{"compound": "clean C54-TiSi₂(001)", "system": "surface Si atom (bonded to 4 Ti and Si, and to Zr of the adsorbate; 0.1 Å below the adsorbate-free surface's top heavy atom) beside intact adsorbed ZrCp(NMe2)3, areal coverage of 0.64 per square nanometer", "method": "PBEsol ΔSCF on r2SCAN+rVV10 geometries", "remark": "its lab check passed, but had no case like this; the thin slab distorts; the surface is metastable, as it has a lower form; at best metastable, as a reacted form is lower", "EB(Si 2p3/2) (EF = 0, calibrated to one experimental line) [eV]": 99.06, "Si 2p3/2 binding energy shift relative to the substrate peak [eV]": -0.09}